{"compound": "cubic CaYAuSn", "space_group": "No. 216", "system": "(110) surface, 5.2 Å slab", "method": "HISS+SOC", "calculated VBM–CBM gap [eV]": 0.5}
{"compound": "orthorhombic Ti2MoGe6", "space_group": "No. 21", "system": "(001) surface, 6.7 Å slab", "method": "hybrid DFT (HSE06)", "calculated VBM–CBM gap [eV]": 0.0}
{"compound": "rhombohedral KBiTe2", "space_group": "No. 166", "system": "(10-10) surface, 7.8 Å slab", "method": "mTASK", "remark": "doubtful: so small a gap may close between the k-points", "calculated VBM–CBM gap [eV]": 0.0}
{"compound": "rock-salt neptunium monoarsenide", "system": "(001) surface, 11.4 Å slab", "method": "optPBE-vdW", "calculated VBM–CBM gap [eV]": 0.0}